{"formula": "In5AsSb4(010) slab", "sg": "Imm2, orthorhombic", "case": "thickness t = 11.4 Å", "xc": "r2SCAN", "mean distance to the nearest neighbour [Å]": 2.755, "distance between the film's outermost nuclei [Å]": 9.604, "shortest distance between two atoms [Å]": 2.686}
{"formula": "Pt2Ti2Mg", "sg": "P4/mbm, tetragonal", "case": "neutral C_i center, 30-atom cell, μi = μi(pure element)", "xc": "r2SCAN+SOC", "remark": "doubtful: it includes the strain energy of another functional's geometry", "formation energy [eV]": 0.05}
{"formula": "HfLiScSe4", "sg": "Imma, orthorhombic", "xc": "BLYP", "volume [Å³ per atom]": 25.7}
{"formula": "rubidium difluoroiodate(100) slab", "sg": "Pca21, orthorhombic", "case": "thickness t = 12.7 Å", "xc": "PBEsol", "computed band gap [eV]": 3.91}